Simulation summary

| crystal | case | theory | remark | log10 of the net rate per site in s⁻¹ at 150 °C, for this reaction in the absence of competing ones | log10 of the net rate per site in s⁻¹ at 250 °C, for this reaction in the absence of competing ones | log10 of the net rate per site in s⁻¹ at 350 °C, for this reaction in the absence of competing ones |
|---|---|---|---|---|---|---|
| amorphous HfO2 with 6.7×10¹⁴ OH/cm² | reaction O-H* + Hf(NMe2)4 → O-Hf(NMe2)3* + HNMe2 (Hf(NMe2)4 = tetrakis(dimethylamido)hafnium) at a full inhibitor layer of imidazole (bound by imidazole + OH* → C3H3N2* + H2O; 3.3 per nm²), 1.19 nm² periodic slab, gas held at 10 Pa | transition-state theory on rev-vdW-DF2//r2SCAN+rVV10 | not checked against measurements; one patch of a glass that a learned potential made; with estimated vibrations | 4.1 | 4.0 | 2.8 |